First-principles data

(101) facet of SiO2 (α-cristobalite) terminated by NH2 at an areal density of 4.9 nm⁻², band of the antisymmetric Hf-Cl stretch of Cl bonded to Hf (mixed with the symmetric Hf-N stretch of NH2 bonded to Hf and Si; one mode per cell) at the reacting site after the step N-H* + HfCl4 → N-HfCl3* + HCl, 1.6 nm² cell by r2SCAN+rVV10 (remark: not checked against measurements; one of several forms of this termination; the product may have lower forms; less sure, as it couples to atoms that were held) → IR intensity per cell with the field normal to the surface 17 km/mol